DFT results

Formula; Space group; Case; Functional; Remark; Diffusion activation energy at constant vacancy concentration [eV]
NbB₂ (niobium boride); P6/mmm; manganese diffusion by exchange with a vacancy, substituting for Nb, as a complex with a vacant Nb site; optB86b-vdW on r2SCAN geometries; "the same calculation in r2SCAN missed its lab check; an upper bound"; 5.08
Pd₂Si (palladium silicide); P6̄2m; niobium diffusion by exchange with a vacancy, substituting for Pd, as a complex with a vacant Pd site; RPBE on r2SCAN geometries; the same calculation in r2SCAN missed its lab check; 1.56
Ti₃SiC₂; P6₃/mmc; lanthanum diffusion by exchange with a vacancy, substituting for Si, as a complex with a vacant Si site; optB86b-vdW on r2SCAN geometries; the same calculation in r2SCAN missed its lab check; 0.76
HfB₂ (hafnium boride); P6/mmm; silicon diffusion by exchange with a vacancy, substituting for Hf, as a complex with a vacant Hf site; r²SCAN; "this method missed its lab check; may not be converged with the cell's size"; 3.63